crystal; space group; case; theory; remark; result
monoclinic HfO2; P21/c; W on Hf's site next to a vacancy of O, charge -2, spin 1, on the O site with 3 Hf at a mean 2.08 Å, about C1 symmetry, nucleus: O with 3 Hf at 2.08 to 2.22 Å and 1 W at 2.18 Å, 2.18 Å from the atom with the most spin; HSE06; the ground state is unsure; "smallest-magnitude principal value of the ¹⁷O hyperfine tensor 1.93 MHz; ¹⁷O principal hyperfine coupling constant (middle by magnitude) 4.31 MHz; ¹⁷O principal hyperfine coupling constant (largest in magnitude) -6.37 MHz; core-polarization contribution to the ¹⁷O isotropic hyperfine coupling constant 1.68 MHz"
single silver atom on the (100) face of iridium; -; -; PBEsol; the same calculation in r2SCAN+rVV10 missed its lab check on barriers; lowest-barrier direction's hop activation energy 0.536 eV